Simulation summary

Pd8Cu3 [C2/m] was studied in hybrid DFT (HSE06), where its computed bandgap equals 0.00 eV.

Within DFT-PBEsol, Sn2GeSi (10-10) [P-3m1] (11.0 Å slab, dangling bonds saturated with H) is found to have a computed bandgap of 0.00 eV.

Within r²SCAN+SOC, Zn2SrF6 [C2/m] is found to have a computed bandgap of 5.18 eV.

Within HSE12, Ga2AlLi3O6 [Cm] is found to have a computed bandgap of 3.32 eV.

Within hybrid DFT (HSE06), ZnAgSc4 (110) [P4/mmm] (thickness t = 6.9 Å) is found to have a computed bandgap of 0.00 eV.

In2Sc3Se6 (010) [C2/m] (thickness t = 17.3 Å) was studied in hybrid DFT (HSE06), where its computed bandgap equals 0.00 eV.

Within hybrid DFT (HSE06), InScS2 (11-20) [R-3m] (thickness t = 3.7 Å) is found to have a computed bandgap of 2.94 eV.

Ra2Si (110) [Fm-3m] (thickness t = 11.4 Å) was studied in hybrid DFT (HSE06), where its computed bandgap equals 0.19 eV.

Within HISS+SOC, Cd4AtCl7 [P1] is found to have a computed bandgap of 3.40 eV.

Within DFT (r2SCAN), Fe2MoV (110) [P4/mmm] (thickness t = 7.7 Å) is found to have a computed bandgap of 0.00 eV.

Ru2Ti3 (110) [P4/mmm] (thickness t = 8.6 Å) was studied in r²SCAN+D3(BJ)-ATM, where its computed bandgap equals 0.00 eV.

The (100) surface of Ni4Zn3Ge [I4/mmm] (9.6 Å film) was studied in HISS, where its computed bandgap equals 0.00 eV.

Mg5Se4Te (100) [I-4m2] (thickness t = 8.6 Å) was studied in r²SCAN+D3(BJ), where its computed bandgap equals 2.67 eV.

Within DFT (r2SCAN), AuCu3Ni10Ir2 [Pmmm] is found to have a computed bandgap of 0.00 eV.

Within HISS, Zn2Ag6Au (001) [C2/m] (thickness t = 9.5 Å) is found to have a computed bandgap of 0.00 eV.

Within DFT-PBEsol, Ag6La2Ca (10-10) [P6/mmm] (thickness t = 21.4 Å) is found to have a computed bandgap of 0.00 eV.